Simulation summary

compound & case & method & remark & result \\
\hline
the reaction HCOOH* → CHOH* + O* on Rh(111) precovered with 1.9 (EtCp) per nm² & 1.57 nm² cell & optB88-vdW//rev-vdW-DF2 & not checked against measurements & reaction energy for separately adsorbed reactants and products 0.27 eV \\
Si42C10O64 model of amorphous silicon oxycarbide containing 9 at.% carbon and no hydrogen & reaction Si-O + CH3OH → Si-OCH3 + H-O of one molecule with one Si-O bond, for cleavage of one 1.67 Å bond selected for a low transition-state energy, where the attacked Si has 4 O neighbors and the departing O has 2 Si neighbors, with an Si–O–Si angle of 158° & r2SCAN on r2SCAN+rVV10 geometries & the same calculation in r2SCAN+rVV10 missed its lab check on reaction energies; the glass is a bond-switching model & energy change on reaction, starting from the free gas and the gas-free glass (negative when favoured) -1.03 eV \\
reaction MoOCl4* + SiCl3* → MoOCl3* + SiCl4* on the Si-terminated Mo5Si3(110) surface & - & rev-vdW-DF2 & this method puts whole depositions too far uphill; a bond is so stretched that an adsorbate may be little more than its pieces & reaction energy for separately adsorbed reactants and products 0.43 eV \\
SiH3CH3* dissociation to CH3* and SiH3* on the Si-terminated NbSi2(10-12) surface at a precoverage of 6.5 Br nm⁻² & 1.53 nm² of surface per periodic cell & r2SCAN+rVV10//rev-vdW-DF2 & not checked against measurements; the surface itself rearranges; an adsorbed state may be short-lived & reaction energy for separately adsorbed reactants and products 0.26 eV \\
silicon-rich amorphous SiN:H containing 13 at.% hydrogen (modeled as Si52N56H16) & reaction Si-Si + H2 → Si-H + H-Si of one molecule with one Si-Si bond, attack at Si bearing 2 N and 2 Si, leaving Si bearing 1 N and 3 Si at 109°, 112° and 126° to the reacting bond, one 2.6 Å bond chosen for low transition-state energy & PBE0-D3(BJ) on r2SCAN+rVV10 geometries & the same calculation in r2SCAN+rVV10 missed its lab check on reaction energies; the glass is a bond-switching model & energy change on reaction, starting from the free gas and the gas-free glass (negative when favoured) -0.36 eV \\
HCHO* dissociation to CH2* + O* on PF3/Mo(110) with 3.6 PF3 species/nm² & 1.12 nm² of surface per periodic cell & RPBE//rev-vdW-DF2 & not checked against measurements & reaction energy for separately adsorbed reactants and products -1.73 eV \\
Ge(111):H with one H per top Ge & etch step (*Ge)GeI3 → *GeI + GeI2(g) (GeI2 leaving; once the site has reacted with 2 HI), simulation cell with a 1.25 nm² cross-section parallel to the surface & HSE06-D3(BJ)//r2SCAN+rVV10 & r2SCAN+rVV10 missed its lab check on desorption & reaction energy to the separated products 1.09 eV; ΔE_des of the gaseous product 0.87 eV \\
dissociation of adsorbed HCO into adsorbed CH and O on Ir(100) & - & r2SCAN+rVV10//rev-vdW-DF2 & not checked against measurements & reaction energy for separately adsorbed reactants and products -0.32 eV \\